Simulation summary

r2SCAN predicts that HfNiRuZn (space group Pmmm) has a number of electrons in occupied 3d states per Zn atom of 9.9 and a centre of gravity of the occupied Zn 3d states with respect to the Fermi energy of -7.44 eV.
r2SCAN gives CsCl-type LuIr a number of electrons in occupied 5d states per Lu atom of 2.2, a centre of gravity of the occupied Lu 5d states with respect to the Fermi energy of -3.21 eV, a number of electrons in occupied 4f states per Lu atom of 14, a centre of gravity of the occupied Lu 4f states with respect to the Fermi energy of -4.37 eV, a number of electrons in occupied 5d states per Ir atom of 8.0 and a centre of gravity of the occupied Ir 5d states with respect to the Fermi energy of -2.88 eV.